Computed values

Formula	Space group	Functional	Unit cell dimension a [Å]	Lattice parameter b [Å]	Lattice parameter c [Å]	Theoretical density [g/cm^3]	Mean distance to the closest neighbouring atom [Å]	Mean nearest-neighbour (NN) distance of tantalum for a coordination number of 6 [Å]
PTaO4	Cmmm	DFT-PBEsol	6.471	6.546	2.684	8.060	1.767	2.090